We ran PBEsol on HSE06 geometries on the N self-interstitial in alpha-GaN (charge +2, spin 1/2, about C1 symmetry) and found that its net spin on all the Ga atoms is 0.11 electrons and its net spin on all the N atoms is 0.89 electrons.
When a vacancy of Ga next to a vacancy of O in InGaZnO4 (P2/m) (Ga and Zn ordered in rows, charge 0, spin 1/2, on the O site with 2 Ga and 2 Zn at a mean 1.99 Å, about C1 symmetry) is calculated with r2SCAN on HSE06 geometries, the net spin on all the Ga atoms is -0.01 electrons, the net spin on all the In atoms is 0.00 electrons, the net spin on all the O atoms is 0.96 electrons and the net spin on all the Zn atoms is 0.05 electrons.
We ran HSE06 on a vacancy on the Ga sublattice in beta-Ga2O3 (C2/m, No. 12) (charge -1, spin 1, on the Ga site with 4 O at a mean 1.84 Å, about C2h symmetry) and found that its net spin on all the Ga atoms is -0.03 electrons and its net spin on all the O atoms is 2.03 electrons.